- Co1 Ge1 La1 Si2 in I4mm, #107: r2SCAN enthalpy of formation -0.60 eV atom⁻¹
- lithium germanide (Li5Ge2) in R-3m, #166: anisotropic Eliashberg theory in PBEsol T_c (aniso. Eliashberg) 0.0 K
- SrNdBi6 in Fm-3m: r2SCAN+rVV10 crystal density 9.97 g/cm^3, formation energy ΔE_cp relative to the most competing phases 60 meV/atom, D(E_F) 0.49 per eV per atom
- O7 P2 Te1 in P-1, #2: rev-vdW-DF2 crystal density 3.90 g/cm^3